At the r2SCAN+rVV10 level, ZrO₂:Ca (Pca2₁, 6.25% cation-site substitution, 3.12% of O sites vacant for charge balance) (clamped to the polar phase's (001) plane at -2% biaxial strain, in its own lowest orientation, one quasi-random Zr30Ca2O62 cell) shows a mean Bader charge on Ca atoms of 1.59 e, a mean Bader charge on Zr atoms of 2.68 e and a mean Bader charge on O atoms of -1.35 e.